Calculated properties

zinc-blende Si0.5Ge0.5, pair made of a silicon vacancy and tin substituting for germanium, an ordered alloy, in its lowest form at each charge / r²SCAN (remark: the spin is unsure; not checked against measurements) / E(-1/0) - E_VBM 0.31 eV / linear pressure coefficient of ε(0/-1) − E_VBM -7 meV/GPa / d[EC − ε(0/-1)]/dP -10 meV/GPa
Si–O bond cleavage in SiF3-OSi(OH)3 (a cluster model of SiO2) by HF2⁻ in aqueous solution, 6 further explicit waters, etchant at 1 mol/L, associative path / PBE0-D3(BJ)/SMD//B3LYP-D4 (remark: this method missed its lab check; the change with temperature is unreliable) / log₁₀(k_TST/s⁻¹) per bond (80 °C, [etchant] = 1 M) 8.3
LaF3(0001) slab, ligand transfer F* + BCl3 → Cl* + BFCl2, which hands Cl to a top La atom (originally bonded to 9 F; already with 1 Cl in place of as many F), 1.33 nm² cell / ωB97M-V//r²SCAN+rVV10 (remark: not checked against measurements) / most strongly bound state energy found, relative to the isolated reactants -2.08 eV
wurtzite AlN (P63mc), Na on Al's site, net spin 3 μB at charge +1 and 2 μB at charge 0 / HSE (remark: the spin is unsure) / mass-weighted displacement ΔQ between charge states +1 and 0 1.20 amu^½ Å / largest atomic displacement between the +1 and 0 charge states 0.10 Å
reaction Ni(dmap)2* → Ni(CH3N(CH3)CHCH(CH3)O)(dmap)* + H* on Ni/Si-terminated NiSi(111) precovered with 7.8 Ni per nm², 1.54 nm² cell, dmap: 1-dimethylamino-2-propoxide / optB88-vdW//rev-vdW-DF2 (remark: the same calculation in rev-vdW-DF2 missed its lab check on clean surfaces' barriers; the clean surface was searched harder than the layer; it binds differently on the clean surface) / transition-state energy relative to that on the clean surface, both referenced to the gas phase 0.87 eV
gaseous SnCl2(NMe3), name: dichloro(trimethylamine)tin / G0W0@ωB97X-D3(BJ)//ωB97X-D3(BJ) (remark: not checked against measurements) / IE of occupied level 8, numbered from the top with degenerate levels merged 14.0 eV / IE of occupied level 9, numbered from the top with degenerate levels merged 14.3 eV / IE of occupied level 10, numbered from the top with degenerate levels merged 14.8 eV / IE of occupied level 11, numbered from the top with degenerate levels merged 15.2 eV / IE of occupied level 12, numbered from the top with degenerate levels merged 17.1 eV / IE of occupied level 13, numbered from the top with degenerate levels merged 17.7 eV
In-Zn-O in the amorphous phase (In:Zn at. ratio 1:3), O atom (neighbours Zn at 2.01 Å (which has 4 O), Zn at 2.05 Å (4 O), Zn at 2.06 Å (4 O), In at 2.18 Å (5 O)), defect-free, quenched sample 5, 1 eV broadening, energy scale calibrated to ZnO's measured peak / r²SCAN with a full core hole (remark: not checked against measurements; a learned potential made the glass) / peak absorption cross section at the oxygen K edge (1st peak out of 3) 1.18 Mb / cross section at the 2nd of 3 maxima in the O K-edge NEXAFS 0.66 Mb / O K-edge XANES intensity at the top of peak 3 of 3 (as a cross section) 0.46 Mb
amorphous indium gallium zinc oxide with an atomic ratio of In:Ga:Zn = 1:4:1, O atom (bonded to 2 Ga and 1 Zn; 2.67 Å from the defect) at an O vacancy holding one H (charge -1; as H on metal; the missing O was bonded to 1 In, 1 Ga and 1 Zn; nearest metals Ga at 1.5 Å, In at 1.8 Å, Zn at 2.3 Å, In at 3.4 Å and Ga at 3.6 Å) / HSE06 on r²SCAN geometries (remark: such values missed their lab check; a learned potential made the glass; metals trap two of the electrons, and in HSE06 such forms are almost never as stable as charge +1) / ¹⁷O NMR quadrupolar coupling parameter C_Q 5.37 MHz
Ni substituting for Co at the coincidence interface of Si-terminated CoSi2(111) with β-Si3N4(0001), one solute atom per 0.49 nm², matched at 4:1 surface cells, rotated by 0°, Si3N4 strained by -1.2% and -1.2% / RPBE (remark: not checked against measurements; an idealized interface, with no sites tried inside the Si3N4; depends on the coverage, as the cell is narrow) / E_seg at the most stable segregation site, relative to a substitutional site in bulk CoSi2 (negative if bound) -0.14 eV
amorphous-phase GeO2, one NH3 molecule, at one cell's lowest site, centred 2.49 Å from the nearest atom of the undisturbed glass, closest contact H to O 1.98 Å / r²SCAN+rVV10 (remark: not checked against measurements; a learned potential made the glass) / insertion energy (from the gas phase, negative when bound) -1.23 eV / zero-point correction to the dissolution energy 0.15 eV
cubic zinc monosulfide, lead substituting for zinc / r²SCAN with HSE06 band edges / zero-phonon energy for electron capture at a centre of charge +1 2.19 eV / Franck–Condon shift for electron capture at charge +1 0.45 eV / mean phonon energy of the q → q − 1 electron-capture transition with q = +1 38 meV / lower bound on the electron–phonon coupling strength (Huang–Rhys S) for electron capture at defect charge +1 11.9 / classical NMP barrier (e⁻ capture, initial charge state +1) 1.66 eV / photoluminescence linewidth at 300 K for recombination of a conduction-band electron with the defect in charge state +1 0.39 eV
bare wurtzite ZnO(10-10), ordered monolayer of the sulfonic acid C18H38O3S (R-SO3H → RSO3* + H*, R = octadecyl, H* on a surface anion), 2.39 molecules per nm², 2 per cell / rev-vdW-DF2 (remark: this kind of calculation missed its lab check) / monolayer height, measured from the uncoated surface's highest atom to the molecules' highest atom with H omitted 12.9 Å
O vacancy close to the Ge(001)/GeO2 interface, 1.9 Å into the amorphous GeO2 from interface 1, total charge 0, reaction: Ge-Ge + H2O → Ge-OH + H-Ge / r²SCAN + transition-state theory with a kT/h prefactor (remark: one path at one site in one model; may include a change elsewhere in the stack; the products have a lower arrangement; not checked against measurements) / log10 of the ZPE-corrected reverse rate constant in s⁻¹ at 125 °C -0.1 / log10 of the ZPE-corrected reverse rate constant in s⁻¹ at 400 °C 5.4
clean C54 TiSi2(001) surface, Cl atom (in Cl3Mo; bonded to Mo) of reacted MoCl5 (split into Cl3Mo (on Si and Ti) and 2 × Cl (on Ti)), coverage 0.64 per nm² / RPBE ΔSCF on r²SCAN+rVV10 geometries (remark: its lab check passed, but had no case like this; the thin slab distorts; the surface is metastable, as it has a lower form; may be in another magnetic state; other products may be lower) / Cl 2p3/2 core-level binding energy relative to EF (calibrated against one experimental peak) 197.41 eV
gas-phase dissociative electron attachment e⁻ + HiPr-fmd → iPr-fmd⁻ + H, parent molecule: N,N'-diisopropylformamidine / CCSD(T)//ωB97X-D3(BJ) (remark: not checked against measurements) / thermochemical threshold at 0 K 2.04 eV
β-Si3N4(0001) with 6.0 NH2 and 6.0 NH per nm², etch step (*N)2(*NH)Ti(NH2) + HF(g) + H2O(g) → (*N)2(*NH)TiF + H2O(g) + NH3(g) (HF replacing NH2, with H2O as the proton's relay; Ti in place of the reacting Si atom), 1.50 nm² cell / transition-state theory on rev-vdW-DF2//r²SCAN+rVV10 (remark: r2SCAN+rVV10 missed its lab check on barriers; a higher saddle may lie on the way; a proton is already shared or passed in the adsorbed state) / decadic logarithm of the barrier-crossing rate constant in s⁻¹ from the adsorbed state at 25 °C 7.5 / decadic logarithm of the barrier-crossing rate constant in s⁻¹ from the adsorbed state at 250 °C 9.7 / decadic logarithm of the barrier-crossing rate constant in s⁻¹ from the adsorbed state at 600 °C 10.9